* a-InGaZnO$_4$ (cooling rate 3 K/ps), Zn atom (bonded to 4 O at 1.99 to 2.14 Å), defect-free, quenched sample 2: r2SCAN with semicore states (remark: such values missed their lab check; a learned potential made the glass) nuclear quadrupole coupling constant C_Q of ⁶⁷Zn -7.7 MHz